Within DFT (PBE), ZrN (B₁) evaluated at 0.2 on the N-richness scale is found to have a ⟨Φ⟩ of 2.27 eV and a spread of work function values of 0 meV.
ordered fcc (L1_2) Al₃Sc at a degree of Sc richness of 0.3 was studied in DFT (PBE), where its ⟨Φ⟩ equals 4.23 eV and its mean surface stress equals 1.62 N/m.